Computed values

Zr-Ni-Al compound Zr2NiAl5 (Pbam); r²SCAN; colour CIELAB (L*) 76; colour CIELAB (a*) 1; colour CIELAB (b*) 1; colour CIELAB (C*) 1
hafnium nickel arsenide (Hf6NiAs2) (P-62m); r²SCAN; colour CIELAB (L*) 77; colour CIELAB (a*) 4; colour CIELAB (b*) 3; colour CIELAB (C*) 5
hexagonal BaVS3 (P63/mmc); r²SCAN; colour CIELAB (L*) 58; colour CIELAB (a*) -5; colour CIELAB (b*) 2; colour CIELAB (C*) 6
Ra2CaRuO6 (Fm-3m); r²SCAN; colour CIELAB (L*) 57; colour CIELAB (a*) -2; colour CIELAB (b*) 0.00; colour CIELAB (C*) 2
NaCl-type lanthanum monoselenide; r²SCAN+rVV10; colour CIELAB (L*) 58; colour CIELAB (a*) 1; colour CIELAB (b*) 13; colour CIELAB (C*) 13
Fe-Ir-Al compound FeIr4Al5 (P4/mmm); r²SCAN; colour CIELAB (L*) 73; colour CIELAB (a*) -1; colour CIELAB (b*) 5; colour CIELAB (C*) 5
CaZn12 (I4/mmm); r²SCAN; colour CIELAB (L*) 89; colour CIELAB (a*) -1; colour CIELAB (b*) -1; colour CIELAB (C*) 1
Co2PdTe6 (P-31m); r²SCAN+rVV10; colour CIELAB (L*) 81; colour CIELAB (a*) -2; colour CIELAB (b*) 2; colour CIELAB (C*) 3
Pd-In compound Pd7In3 (C2/m); r²SCAN; colour CIELAB (L*) 83; colour CIELAB (a*) 0.00; colour CIELAB (b*) 6; colour CIELAB (C*) 6
zinc zirconium selenide (ZnZr2Se4) (Fd-3m); r²SCAN; colour CIELAB (L*) 58; colour CIELAB (a*) -14; colour CIELAB (b*) -3; colour CIELAB (C*) 14
BaLaCu2Si2 (P-3m1); r²SCAN; colour CIELAB (L*) 68; colour CIELAB (a*) 16; colour CIELAB (b*) 10; colour CIELAB (C*) 19
yttrium magnesium silicide (YMg14Si) (Amm2); r²SCAN; colour CIELAB (L*) 92; colour CIELAB (a*) -1; colour CIELAB (b*) 0.00; colour CIELAB (C*) 1
Mn-Ni compound MnNi3 (Pmmn); r²SCAN; colour CIELAB (L*) 80; colour CIELAB (a*) 2; colour CIELAB (b*) 1; colour CIELAB (C*) 3
ScRh2Ge (I4/mmm); r²SCAN; colour CIELAB (L*) 75; colour CIELAB (a*) 1; colour CIELAB (b*) 2; colour CIELAB (C*) 2
thulium nickel boride (TmNiB4) (Pbam); r²SCAN; colour CIELAB (L*) 68; colour CIELAB (a*) 4; colour CIELAB (b*) 1; colour CIELAB (C*) 4
Pt-Cu compound PtCu7 (Fm-3m); r²SCAN; colour CIELAB (L*) 87; colour CIELAB (a*) -1; colour CIELAB (b*) 6; colour CIELAB (C*) 6